At the r2SCAN meta-GGA level, TiMo3B8 [P6/mmm, No. 191] shows a bulk modulus K of 301 GPa.
At the r2SCAN+rVV10 level, Zn3Sb2As4 [P21] shows a theoretical electronic band gap of 0.41 eV.
At the r2SCAN meta-GGA level, Sc4C2OCl2 [P63mc] shows a net spin moment of 0.00 μ_B/atom.
According to r2SCAN+U+rVV10, FeRhO2(SO4) [P21/m, No. 11] has a ΔEf of -1.37 eV atom⁻¹.
At the r2SCAN meta-GGA level, Li3RuO4 [P2/c] shows a ΔEf of -1.81 eV atom⁻¹.
At the r2SCAN+rVV10 level, YRhTiO5 [P21/c, No. 14] shows a ρ of 6.10 g/cm^3, a ΔE vs. competing phases of 5 meV atom⁻¹ and a cohesion energy of 6.51 eV atom⁻¹.
At the r2SCAN meta-GGA level, Na4PbO4 [Cmcm, No. 63] shows a theoretical electronic band gap of 1.85 eV.
At the r2SCAN+rVV10 level, LiGa(CO3)2·10H2O [P-1, No. 2] shows a net spin moment of 0.00 μ_B/atom.
At the r2SCAN meta-GGA level, As2O5 [Pnna, No. 52] shows a net spin moment of 0.00 μ_B/atom.
At the r2SCAN meta-GGA level, the (110) facet of Hf3Zn2 [I4/mmm, No. 139] shows a WF of 4.26 eV.
At the HSE06 hybrid DFT level, Cd6BeCoCr16S32 [P3m1, No. 156] shows a theoretical electronic band gap of 1.87 eV.
At the r2SCAN meta-GGA level, Co2Pd3 [R-3m, No. 166] shows a cell volume per atom of 13.5 A^3/atom.